La3YV4O16 (space group C222); r2SCAN; me* (DOS): 1.3 m_e; effective conduction band density of states (300 K): 3.6e+19 cm⁻³; splitting between the lowest and second-lowest conduction bands: 0.29 eV; hole mass: 3.4 m_e; m*_DOS,h: 9.5 m_e; Nv at 300 K: 7.4e+20 cm⁻³
YPaS4 (space group C2/m); r²SCAN + SOC; valence-band spin splitting Δv: 0.00 meV; VB spin-splitting coefficient α: 0.00 eV Å; conduction-band spin splitting: 0.00 meV; SOC-induced spin-splitting parameter α (conduction band): 0.00 eV Å